First-principles data

| Crystal | Symmetry | System | Method | Remark | Result |
|---|---|---|---|---|---|
| fcc Cu | - | vacancy-assisted diffusion of substitutional zinc on copper sites, path: the lowest for long-range travel | RPBE | a rival form or path lies close; the same calculation in PBEsol missed its lab check | lowest principal value of the migration dipole tensor, P$_{saddle}$ − ⟨P$_{ground}$⟩ with the ground state averaged over its orientations (positive when it dilates the lattice) -0.6 eV; intermediate principal value of the saddle-point elastic dipole tensor relative to the orientation-averaged ground state (positive = expansive) -0.1 eV; ΔP$_{max}$, largest principal elastic dipole of the transition state after subtracting the orientation-averaged ground-state dipole (positive for dilatation of the crystal) 5.1 eV |
| Ir single atom + V_Se(top) in free-standing 1H-WSe$_2$ monolayer | - | as adsorbed, incident from above | r2SCAN+rVV10 | this method missed its lab check | out-of-plane position relative to the sheet center plane 1.60 Å |
| m-Hf$_{0.5}$Zr$_{0.5}$O$_2$ ($\bar{1}$11) slab in vacuum (P21/c, 6 cation layers) | - | alternating planes of hafnium and zirconium, 2 by 1 cell, pristine surfaces | r2SCAN on r2SCAN+rVV10 geometries | not checked against measurements | surface energy per unit area (mean of both faces) 1.20 J m-2; excess energy over the monoclinic bulk crystal (space group P21/c) 273.5 meV per cation; vacuum-level difference ΔE$_{vac}$ between the two sides (absolute value) 0.01 eV |
| amorphous Si3N4 with 4.3 NH2 and 4.3 NH per nm² | - | MoO2Cl2 adsorbed on a full inhibitor layer of benzotriazole (bound by benzotriazole + NH2* → C6H4N3* + NH3; 3.4 per nm²), 1.16 nm² cell | rev-vdW-DF2//r2SCAN+rVV10 | not checked against measurements; one patch of a glass that a learned potential made; the slab has a lower form | non-dissociative adsorption energy (negative if bound) -0.58 eV |
| tetragonal H1 Li1 Pd1 | P4/mmm | r2SCAN-optimized geometry | HSE06 + Boltzmann transport with a constant mean free path | not checked against measurements | relative resistivity change in a transverse magnetic field (orbital effect, averaged over three axes, B times mean free path of 100 T nm) 0.19 %; relative resistivity change in a transverse magnetic field (orbital effect, averaged over three axes, B times mean free path of 1000 T nm) 9.2 %; orbital Δρ/ρ (B ∥ I, three-axis average, Bℓ = 100 T nm) 0.018 %; orbital Δρ/ρ (B ∥ I, three-axis average, Bℓ = 1000 T nm) 0.83 % |
| one Au atom on free-standing pristine monolayer 1T-ZrS2 | - | at the transition state for passing through | r2SCAN+rVV10 | - | sheet distortion energy (E$_{dist}$) 3.49 eV |
| water-induced Si–O bond scission in aqueous Si(OH)F$_2$-OSi(OH)$_3$ (a molecular model of SiO$_2$) | - | neat H₂O, associative path, 3 added explicit H₂O | LC-ωPBE-D3(BJ)/SMD//B3LYP-D4 | this method missed its lab check | free energy of the pre-reaction complex with respect to the isolated reactants at 25 °C -2.0 kJ mol⁻¹; ΔG of TS1 for Si-O bond formation at 25 °C with respect to the separate reactants 30.0 kJ mol⁻¹; relative free energy ΔG of the adduct IM1 at 25 °C (separated reactants taken as zero) 17.7 kJ mol⁻¹; relative Gibbs energy of TS2 (hydrogen transfer, 25 °C, separated reactants as zero) 25.9 kJ mol⁻¹; ΔG(separated reactants → adduct Int2) at 25 °C 21.6 kJ mol⁻¹; Gibbs free energy of TS3 (H transfer) relative to the separated reactants at 25 °C 35.2 kJ mol⁻¹ |
| the reaction Mo(CO)2* → Mo(CO)* + CO* on Mo(110) precovered with 10.7 N per nm² | - | 1.12 nm² cell | RPBE//rev-vdW-DF2 | the layer has a lower arrangement that the search missed; the barrier may be too high, as the path starts above the reactants' lowest state; the surface itself rearranges; the layer rearranges into a higher form than its reference, and a lower one may exist; the clean surface's value is doubtful | difference in gas-referenced transition-state energy between the covered and clean surfaces (covered − clean) 2.37 eV |
| short-circuited TiN(111)/HfO$_2$(001)/TiN(111) capacitor with a polar Pca2_1 film and Ti-terminated electrodes | - | 8 cation planes across the film, misfit taken up by straining the rock-salt TiN, abrupt single-domain approximation, P measured from cubic fluorite, planes indexed from the interface at the tail of P | r2SCAN+rVV10 | not checked against measurements | layer-resolved density of states at E$_F$ for cation layer 1 0.22 per eV per cation; layer-resolved density of states at E$_F$ for cation layer 2 0.010 per eV per cation; layer-resolved density of states at E$_F$ for cation layer 3 0.0012 per eV per cation; layer-resolved density of states at E$_F$ for cation layer 4 0.00011 per eV per cation; layer-resolved density of states at E$_F$ for cation layer 5 0.00012 per eV per cation; layer-resolved density of states at E$_F$ for cation layer 6 0.0015 per eV per cation |
| Si(110) surface with each topmost Si atom bonded to one F atom | - | etch step (*Si)SiF3 → *SiF + SiF2(g) (SiF2 leaving; once the site has reacted with 2 F2), 1.25 nm² slab model | r2SCAN+rVV10 | its k-points omit Γ, so the gap may be too wide | highest occupied level of the slab relative to the vacuum level before reaction -7.05 eV; slab LUMO energy vs. vacuum before the reaction step -5.03 eV |
| amorphous Si$_{40}$C$_{44}$H$_{60}$ (SiC:H, [H] = 42 at.%) | - | one He atom, bottleneck site of one supercell, within a ring formed by 12 Si and 12 C atoms, centred 1.6 Å from the closest atom of the undistorted network, shortest contact He···H = 1.82 Å | r2SCAN on r2SCAN+rVV10 geometries | not checked against measurements; the glass is a bond-switching model | bottleneck energy of the easiest permeation path through the glass, relative to the permeant in vacuum 0.67 eV; E$_a$ for diffusion (highest transition state on the easiest route through the glass vs. the most stable site) 0.59 eV |
| reaction HCl* + O* → OH* + Cl* on Al/Ni-terminated NiAl(110) | - | - | optB88-vdW//rev-vdW-DF2 | the same calculation in rev-vdW-DF2 missed its lab check; a lower minimum lies just before the saddle; the top lies below the separated reactants or products | reaction barrier referenced to the separately adsorbed reactants -0.05 eV |
| decomposition RhCl* → Rh* + Cl* on the Si-terminated RhSi(011) slab (MnP prototype, axes b < a < c) | - | - | harmonic transition-state theory on optB88-vdW//rev-vdW-DF2 | the same calculation in rev-vdW-DF2 missed its lab check on barriers | base-10 logarithm of the forward reaction rate constant in s⁻¹ at 200 °C 9.7; base-10 logarithm of the forward reaction rate constant in s⁻¹ at 300 °C 10.2; base-10 logarithm of the forward reaction rate constant in s⁻¹ at 400 °C 10.6; log10 k$_b$ (s⁻¹ per site, unit coverages) at 300 °C 10.4 |
| In3AlAs4 | P-43m | Sb on In's site, an ordered alloy | DFT-HSE06 | - | d$_{min}$(Sb–As), q = +2 2.62 Å; displacement of Sb from the lattice site in charge state +2 0.01 Å |
| gaseous CHFClI | - | name: chlorofluoroiodomethane | CCSD(T)//ωB97X-D3(BJ) | - | ionisation energy (vertical) 9.99 eV; adiabatic ionisation potential (AIP) 9.91 eV |
| shorted MIM structure with ruthenium-terminated RuAl(001) plates and a (001)-oriented P4mm BaTiO$_3$ insulator | - | 16 cation planes thick, ending in TiO2 below and BaO above, CsCl-type RuAl strained to fit the film, abrupt single-domain model, polarized toward the top interface, at the interface that the polarization points toward | r2SCAN+rVV10 | not checked against measurements; the electrode is strained by up to 5.9% | film–electrode spacing, measured from the outermost cations to the first electrode plane 2.53 Å; buckling Δz of the first electrode plane 0.28 Å; areal charge density σ of the nearer electrode half from Bader analysis -0.71 e/nm²; mean QTAIM charge of the outermost O atoms in the film -1.24 e; maximum height of the film's O atoms above its outermost cation plane 0.06 Å |